Simulation summary

- Zr<sub>2</sub>WAu intermetallic (Fm-3m, No. 225): DFT (r2SCAN) E<sub>f</sub> -0.1 eV/atom
- BaHfN2 (I-42d): DFT (r2SCAN) E<sub>f</sub> -1.6 eV/atom
- sodium strontium gallium fluoride NaSrGaF<sub>6</sub> (P312, No. 149): DFT (r2SCAN) E<sub>f</sub> -3.4 eV/atom
- tin lead titanium oxide SnPbTi<sub>2</sub>O<sub>6</sub> (I4mm, No. 107): DFT (PBEsol) E<sub>f</sub> -2.4 eV/atom
- Pt<sub>3</sub>Pd<sub>6</sub>Tl<sub>2</sub>Cd intermetallic (C2/m, No. 12): MACE-MPA-0 (machine-learned potential) E<sub>f</sub> -0.2 eV/atom
- K<sub>2</sub>ZrCl<sub>2</sub>I<sub>4</sub> (C2/m, No. 12): DFT (r2SCAN) E<sub>f</sub> -1.8 eV/atom
- NaCaP (F-43m): mBEEF E<sub>f</sub> -1.0 eV/atom
- Be<sub>2</sub>Ge<sub>2</sub>P<sub>3</sub>Sb (C2, No. 5): MACE-MPA-0 (machine-learned potential) E<sub>f</sub> -0.1 eV/atom
- LaYSiSe (R3m, No. 160): hybrid DFT (HSE06) (remark: doubtful: it includes the strain energy of another functional's geometry) E<sub>f</sub> -1.5 eV/atom
- titanium tantalum aluminum carbide TiTaAlC (P-6m2, No. 187): LAK (remark: doubtful: it includes the strain energy of another functional's geometry) E<sub>f</sub> -0.7 eV/atom
- CuPS (Pmn21): DFT (r2SCAN) E<sub>f</sub> -0.1 eV/atom
- barium manganese gallium germanide BaMnGa<sub>2</sub>Ge (P4/mmm, No. 123): hybrid DFT (HSE06) E<sub>f</sub> 0.0 eV/atom
- Hf4Se7S (Cm): DFT (r2SCAN) (remark: doubtful: it includes the strain energy of another functional's geometry) E<sub>f</sub> -1.6 eV/atom
- RbKN<sub>2</sub>F (C2/m, No. 12): PET-MAD-S 1.6 (machine-learned potential) E<sub>f</sub> -1.3 eV/atom
- potassium zinc bismuth antimonide K<sub>4</sub>ZnBiSb (R3m, No. 160): DFT (PBEsol) E<sub>f</sub> -0.4 eV/atom
- titanium ruthenium boride TiRu<sub>3</sub>B (Pm-3m, No. 221): MS1 E<sub>f</sub> -0.3 eV/atom